First-principles data

CoPt2 (#8) / r2SCAN / saturation magnetization 0.78 T / P(EF) -46 %
Se4V2Zn (#141) / r2SCAN / saturation magnetization 0.32 T / P(EF) 100 %
Ba3Fe2O9Sc (#164) / r2SCAN+U / saturation magnetization 0.43 T / P(EF) 31 %
SrIrCu (Imma) / r2SCAN / saturation magnetization 0.071 T / P(EF) 18 %
Mo6PaS8 (#148) / r2SCAN / saturation magnetization 0.043 T
Cs2F12MoV3 (#166) / r2SCAN+U / saturation magnetization 0.43 T / P(EF) 100 %
Ce2Pt8P (Amm2) / r2SCAN / saturation magnetization 0.11 T / P(EF) 44 %
ClNiO (#59) / r2SCAN+U+rVV10 / saturation magnetization 0.26 T / P(EF) 100 %
BaInMg2Rh (#123) / r2SCAN / saturation magnetization 0.039 T / P(EF) 34 %
Ce5P4S (#71) / r2SCAN / saturation magnetization 0.23 T / P(EF) 54 %
C2NaO6Zn (#148) / r2SCAN / saturation magnetization 0.11 T / P(EF) -100 %
Cl12K5V3 (#189) / r2SCAN+U+rVV10 / saturation magnetization 0.18 T / P(EF) 100 %
CrNaO4Zn (#82) / r2SCAN+U / saturation magnetization 0.11 T
PdPu (#62) / r2SCAN / saturation magnetization 1.39 T / P(EF) 53 %
F6UV (#225) / r2SCAN+U / saturation magnetization 0.38 T
NbNi2Pt8 (#12) / r2SCAN / saturation magnetization 0.20 T / P(EF) -21 %
As3Co2Mn3Ru (#38) / r2SCAN / saturation magnetization 1.19 T / P(EF) 13 %
NiPS (#14) / r2SCAN / saturation magnetization 0.22 T / P(EF) -15 %
Mn2Ni5Si (#55) / r2SCAN / saturation magnetization 1.30 T / P(EF) 16 %
GaHfNi6 (#123) / r2SCAN / saturation magnetization 0.067 T / P(EF) -74 %
FGdO3S (#11) / r2SCAN / saturation magnetization 0.81 T
FeIr12Mn3 (#123) / r2SCAN / saturation magnetization 0.045 T / P(EF) -9 %
Cu2F8NaSn (#65) / r2SCAN+U / saturation magnetization 0.073 T / P(EF) -100 %
F5Mo (#15) / r2SCAN+U+rVV10 / saturation magnetization 0.14 T